DFT results

| crystal | space group | system | method | remark | result |
|---|---|---|---|---|---|
| Hf3Te2 | No. 139 | - | r2SCAN+rVV10 | - | density of electronic states g(E) within roughly 0.2 eV on either side of the Fermi level 0.432 states/eV per atom |
| Hf3PTe3 | No. 11 | (010) slab, film thickness 9.6 Å | rev-vdW-DF2 | - | density of electronic states g(E) within roughly 0.2 eV on either side of the Fermi level 0.460 states/eV per atom |
| SrAu5Ga | No. 119 | (100) slab, film thickness 3.6 Å | DFT (PBEsol) | doubtful | density of electronic states g(E) within roughly 0.2 eV on either side of the Fermi level 0.353 states/eV per atom |
| SrHgSn | P63mc | - | HSE03 | - | density of electronic states g(E) within roughly 0.2 eV on either side of the Fermi level 0.086 states/eV per atom |
| NbMo2 | No. 139 | (110) slab, film thickness 6.7 Å | BLYP | - | density of electronic states g(E) within roughly 0.2 eV on either side of the Fermi level 1.058 states/eV per atom |
| BaAu | No. 62 | (100) slab, film thickness 16.5 Å | optB88-vdW | - | density of electronic states g(E) within roughly 0.2 eV on either side of the Fermi level 0.710 states/eV per atom |
| Ni3P (trinickel phosphide) | No. 63 | (001) slab, film thickness 16.4 Å | DFT (PBEsol) | - | density of electronic states g(E) within roughly 0.2 eV on either side of the Fermi level 0.556 states/eV per atom |
| Pd2Au2AgCu2 | C2/m | (001) surface, 17.7 Å film | DFT-LDA | - | density of electronic states g(E) within roughly 0.2 eV on either side of the Fermi level 0.318 states/eV per atom |
| VSnSSe3 | Pm | sheet, 1 layer | DFT-LDA | - | density of electronic states g(E) within roughly 0.2 eV on either side of the Fermi level 0.602 states/eV per atom; spin polarization around the Fermi energy 51.42 %; largest local magnetic moment (spin contribution) 0.856 μB |
| ThPtAl | No. 189 | (10-10) slab, film thickness 12.5 Å | DFT (PBEsol) | - | density of electronic states g(E) within roughly 0.2 eV on either side of the Fermi level 0.695 states/eV per atom |
| Co2N (dicobalt nitride) | - | (100)-oriented film, approximately 8 Å thick, with Ir on the outermost Co sites | r2SCAN meta-GGA | - | density of electronic states g(E) within roughly 0.2 eV on either side of the Fermi level 0.806 states/eV per atom |
| SrMgGaGe2 | No. 119 | (100) slab, film thickness 6.5 Å | r2SCAN meta-GGA | - | density of electronic states g(E) within roughly 0.2 eV on either side of the Fermi level 0.375 states/eV per atom |
| MgScCu2 | No. 225 | - | TM | - | density of electronic states g(E) within roughly 0.2 eV on either side of the Fermi level 0.658 states/eV per atom; ⟨vF⟩ 5.094 10⁵ m/s |
| BaSr8Ca4 | - | (100) film, about 7 Å thick (on the ordered crystal's own axes), with Eu for the outermost Ca | HISS | - | density of electronic states g(E) within roughly 0.2 eV on either side of the Fermi level 0.811 states/eV per atom; spin polarization around the Fermi energy 6.52 %; largest local magnetic moment (spin contribution) 7.197 μB |
| Mg3Ru | I4/mmm | (100) surface, 8.2 Å film | HISS | - | density of electronic states g(E) within roughly 0.2 eV on either side of the Fermi level 0.318 states/eV per atom |
| ScCl (scandium monochloride) | No. 166 | 2D sheet, 2 layers thick | r2SCAN+rVV10 | - | density of electronic states g(E) within roughly 0.2 eV on either side of the Fermi level 1.623 states/eV per atom |
| TiSi (titanium monosilicide) | No. 65 | (010) slab, film thickness 8.3 Å | DFT (PBEsol) | - | density of electronic states g(E) within roughly 0.2 eV on either side of the Fermi level 0.858 states/eV per atom |
| Mg4Au3In | No. 166 | (10-10) slab, film thickness 4.1 Å | DFT (PBEsol) | - | density of electronic states g(E) within roughly 0.2 eV on either side of the Fermi level 0.493 states/eV per atom |
| Ta4Rh5 | No. 139 | - | HISS | - | density of electronic states g(E) within roughly 0.2 eV on either side of the Fermi level 0.633 states/eV per atom |
| PdAuAg4 | No. 12 | (100) slab, film thickness 17.0 Å | HSE06 hybrid DFT | - | density of electronic states g(E) within roughly 0.2 eV on either side of the Fermi level 0.220 states/eV per atom |
| Ti3In | No. 221 | (111) slab, film thickness 9.5 Å | vdW-DF3-opt2 | - | density of electronic states g(E) within roughly 0.2 eV on either side of the Fermi level 1.615 states/eV per atom |
| Pt5Ge2 | C2/c | (100) surface, 10.7 Å film | DFT (PBEsol) | - | density of electronic states g(E) within roughly 0.2 eV on either side of the Fermi level 0.479 states/eV per atom |
| MgNi2In4 | R-3m | - | SG4 | - | density of electronic states g(E) within roughly 0.2 eV on either side of the Fermi level 0.474 states/eV per atom |
| Cr4Al | I4/m | - | rMGGAC | - | density of electronic states g(E) within roughly 0.2 eV on either side of the Fermi level 0.596 states/eV per atom |
| NiCuAl3 | No. 160 | (11-20) slab, film thickness 4.2 Å | HISS | doubtful | density of electronic states g(E) within roughly 0.2 eV on either side of the Fermi level 0.463 states/eV per atom |
| Mn3Pd7 | C2/m | - | DFT (PBEsol) | not the ground state | density of electronic states g(E) within roughly 0.2 eV on either side of the Fermi level 0.770 states/eV per atom; spin polarization around the Fermi energy 12.81 %; GH 61.63 GPa; Hill Young's modulus EH 165.1 GPa; largest local magnetic moment (spin contribution) 3.962 μB; VRH Poisson's ratio 0.340 |
| RuCo2Ni | No. 187 | (11-20) slab, film thickness 3.8 Å | DFT (PBEsol) | - | density of electronic states g(E) within roughly 0.2 eV on either side of the Fermi level 1.510 states/eV per atom; spin polarization around the Fermi energy -47.70 %; largest local magnetic moment (spin contribution) 1.785 μB |
| CoSn8 | P-62m | (10-10) surface, 6.9 Å film | DFT (PBEsol) | doubtful | density of electronic states g(E) within roughly 0.2 eV on either side of the Fermi level 0.537 states/eV per atom |
| SbVS4 | P2/m | sheet, 2 layers | rev-vdW-DF2 | doubtful | density of electronic states g(E) within roughly 0.2 eV on either side of the Fermi level 0.320 states/eV per atom |
| ErHCl | No. 166 | - | r2SCAN+D3(BJ) | - | density of electronic states g(E) within roughly 0.2 eV on either side of the Fermi level 2.074 states/eV per atom; spin polarization around the Fermi energy -97.12 %; largest local magnetic moment (spin contribution) 2.785 μB |
| Y3Fe2B2N3 | No. 139 | - | DFT (PBEsol) | - | density of electronic states g(E) within roughly 0.2 eV on either side of the Fermi level 0.257 states/eV per atom; spin polarization around the Fermi energy -29.67 %; GH 115.9 GPa; Hill Young's modulus EH 290.9 GPa; C11 311.5 GPa; C12 178.0 GPa |
| LaIrSn | P-62m | (10-10) surface, 19.3 Å film | SG4 | - | density of electronic states g(E) within roughly 0.2 eV on either side of the Fermi level 0.720 states/eV per atom |